Simulation summary

Task: estimate the r2SCAN+rVV10 result for an N atom (bonded to H, and to Si of the surface) of intact adsorbed NH on Si<sub>0.5</sub>Ge<sub>0.5</sub>(100)-(2×1) with the dangling bond of every dimer atom saturated by one H (areal coverage of 0.82 per square nanometer) (remark: one random arrangement of the alloy; at best metastable, as a reacted form is lower; a bond of the surface opens).
Answer: bond length N-H 1.01 Å, bond length N-Si (to the surface) 1.61 Å and height above the adsorbate-free surface's top heavy atom 1.5 Å

Q: What does r2SCAN+rVV10 give for an N atom (in CH6AlN2; bonded to H, N and Al; accepting an H bond from O) of the adsorbed product of the step O-AlMe2* + N2H4 → O-AlMe(NHNH2)* + CH4 (earlier: AlMe3 monomer binds at O-H and loses Me as CH4) on (101)-oriented α-cristobalite SiO<sub>2</sub> with a single-silanol surface concentration of 4.9 × 10¹⁴ cm⁻² (areal coverage of 0.61 per square nanometer) (remark: the product may have lower forms)?
A: The bond length N-H is 1.01 Å, the bond length N-N is 1.45 Å, the bond length N-Al is 1.88 Å, the hydrogen-bond length from H to its acceptor (accepted from O) is 1.87 Å and the height above the adsorbate-free surface's top heavy atom is 1.1 Å.